| Compound | Space group | Theory | Remark | Result |
|---|---|---|---|---|
| ZnAsP | I212121 | r²SCAN | - | theoretical E_g 0.91 eV |
| WMoGe4 | C2/m, No. 12 | PET-OMat-S (machine-learned potential) | - | V/N 15.4 Å^3/atom |
| MgCu2SnTe3Se | Cm | SCAN | doubtful: the gap is so narrow that the bands may be inverted | hole eff. mass (directional harmonic avg.) 0.296 m_0 |
| SrCa2As2 | P-3m1, No. 164 | r2SCAN+D3(BJ)-ATM | without LO-TO splitting | highest optical phonon frequency at Γ 223 cm^-1 |